First-principles data

P21212 As2SO6(001) on Fm-3m GeTe(100) by r2SCAN+rVV10 with HSE06 band edges => valence-band edge of As2SO6 above that of GeTe -3.65 eV, conduction-band edge of As2SO6 above that of GeTe 1.79 eV
tin selenide (100) (Pnma)/orthorhombic copper antimony disulfide (001) interface by r2SCAN+rVV10 with HSE06 band edges => valence-band edge of SnSe above that of CuSbS2 0.739 eV, conduction-band edge of SnSe above that of CuSbS2 0.0820 eV
F-43m InAs(110) on Fm-3m GeTe(100), fit 3 by r2SCAN+rVV10 with HSE06 band edges => valence-band edge of InAs above that of GeTe -0.760 eV, conduction-band edge of InAs above that of GeTe -0.751 eV
zircon-type thorium silicate (110)/rhombohedral silver indium oxide (01-12) interface by r2SCAN+rVV10 with HSE06 band edges => valence-band edge of ThSiO4 above that of AgInO2 -1.96 eV, conduction-band edge of ThSiO4 above that of AgInO2 3.23 eV
zircon-type tantalum borate (110)/hexagonal beryllium oxide (10-10) interface by r2SCAN+rVV10 with HSE06 band edges => valence-band edge of TaBO4 above that of BeO -2.15 eV, conduction-band edge of TaBO4 above that of BeO -6.45 eV
monoclinic HgCdO2(100)/cubic ScPtSb(110) interface by r2SCAN+rVV10 with HSE06 band edges => valence-band edge of HgCdO2 above that of ScPtSb -2.01 eV, conduction-band edge of HgCdO2 above that of ScPtSb -0.941 eV
rhombohedral copper indium oxide (01-12)/tetragonal silver indium sulfide (101) interface by r2SCAN+rVV10 with HSE06 band edges => valence-band edge of CuInO2 above that of AgInS2 0.0132 eV, conduction-band edge of CuInO2 above that of AgInS2 0.246 eV
orthorhombic Sr3As4(010)/titanium dioxide (112) (I41/amd) interface by r2SCAN+rVV10 with HSE06 band edges => valence-band edge of Sr3As4 above that of TiO2 3.30 eV, conduction-band edge of Sr3As4 above that of TiO2 0.841 eV
F-43m BeS(100) on Pnnm OsSb2(101) by r2SCAN+rVV10 with HSE06 band edges => valence-band edge of BeS above that of OsSb2 -0.770 eV, conduction-band edge of BeS above that of OsSb2 2.42 eV
cubic beryllium selenide (110)/cubic magnesium silicide (110) interface by r2SCAN+rVV10 with HSE06 band edges => valence-band edge of BeSe above that of Mg2Si -1.44 eV, conduction-band edge of BeSe above that of Mg2Si 1.36 eV
cubic sodium sulfide (110)/γ-Mg2GeO4(110) interface by r2SCAN+rVV10 with HSE06 band edges => valence-band edge of Na2S above that of Mg2GeO4 1.56 eV, conduction-band edge of Na2S above that of Mg2GeO4 -0.107 eV
R-3m GeSb2Te4(0001) on R-3m MgAl2Se4(0001) by r2SCAN+rVV10 with HSE06 band edges => valence-band edge of GeSb2Te4 above that of MgAl2Se4 0.747 eV, conduction-band edge of GeSb2Te4 above that of MgAl2Se4 -0.984 eV
ε-GaSe(0001)/hexagonal zinc oxide (0001)B interface, lattice match 2 by r2SCAN+rVV10 with HSE06 band edges => valence-band edge of GaSe above that of ZnO 0.268 eV, conduction-band edge of GaSe above that of ZnO -0.473 eV
P63/m Si3N4(10-10) on R-3m NaLuS2(10-14), fit 2 by r2SCAN+rVV10 with HSE06 band edges => valence-band edge of Si3N4 above that of NaLuS2 -0.982 eV, conduction-band edge of Si3N4 above that of NaLuS2 1.56 eV
orthorhombic germanium selenide (100)/cubic lead telluride (100) interface by r2SCAN+rVV10 with HSE06 band edges => valence-band edge of GeSe above that of PbTe 0.0914 eV, conduction-band edge of GeSe above that of PbTe 1.04 eV
tetragonal palladium sulfide (101)/zircon-type hafnium silicate (101) interface, lattice match 2 by r2SCAN+rVV10 with HSE06 band edges => valence-band edge of PdS above that of HfSiO4 1.06 eV, conduction-band edge of PdS above that of HfSiO4 -5.35 eV